{"compound": "MgZn2S3", "space_group": "Imm2", "system": "electrons in the conduction band", "method": "HSE06 with spin–orbit coupling", "Seebeck coefficient at 600 K and a carrier concentration of 1e+18 cm⁻³ [μV K⁻¹]": -392, "Seebeck coefficient at 600 K and a carrier concentration of 1e+19 cm⁻³ [μV K⁻¹]": -203, "Seebeck coefficient at 600 K and a carrier concentration of 1e+20 cm⁻³ [μV K⁻¹]": -66}
{"compound": "rock-salt YAs", "space_group": "Fm-3m", "method": "r2SCAN meta-GGA", "λe-ph": 0.10, "share of the total EPC constant due to the three lowest-frequency phonon branches [%]": 14, "superconducting transition temperature [K]": 0.00, "Tc^aniso [K]": 0.00, "phonon-enhanced Sommerfeld coefficient [mJ/(K² mol of formula units)]": 0.39, "D(EF) including both spins [per eV per atom]": 0.08}
{"compound": "Ba2CdTe3", "space_group": "Pnma", "method": "HSE06 hybrid DFT", "ε∞": 6.34, "refractive index": 2.52, "optical birefringence": 0.026, "electronic zero-frequency reflectivity R(0)": 0.186, "electronic contribution to the polarizability [Å³ per formula unit]": 34.3}
{"compound": "Th2N2S", "space_group": "P-3m1", "system": "electrons in the conduction band", "method": "HSE06 with spin–orbit coupling", "Seebeck coefficient at 300 K and a carrier concentration of 1e+18 cm⁻³ [μV K⁻¹]": -432, "Seebeck coefficient at 300 K and a carrier concentration of 1e+19 cm⁻³ [μV K⁻¹]": -239, "Seebeck coefficient at 300 K and a carrier concentration of 1e+20 cm⁻³ [μV K⁻¹]": -89, "Seebeck coefficient at 300 K and a carrier concentration of 1e+21 cm⁻³ [μV K⁻¹]": -40}